With PBEsol on rescaled r²SCAN geometries, we obtain for Cl at a vacancy trap on the Ti sublattice of TiB2 (P6/mmm, no. 191) (remark: not checked against measurements) a log10 of the vacancies per host atom needed to trap half of the Cl (100 °C) of -96.8, a log10 of the vacancies per host atom needed to trap half of the Cl (400 °C) of -54.3 and a log10 of the vacancies per host atom needed to trap half of the Cl (800 °C) of -34.6. Calculations on Cl at a vacancy trap on the N sublattice of Ti2N (P4_2/mnm, no. 136) with PBEsol on rescaled r²SCAN geometries (remark: not checked against measurements; the lowest interstitial has a host atom off its site, which may take a high barrier to reach; in the undisturbed crystal it would dissolve less, bind to vacancies more strongly and perhaps move faster) yield a log10 of the vacancies per host atom needed to trap half of the Cl (100 °C) of -26.7, a log10 of the vacancies per host atom needed to trap half of the Cl (400 °C) of -14.6 and a log10 of the vacancies per host atom needed to trap half of the Cl (800 °C) of -9.0.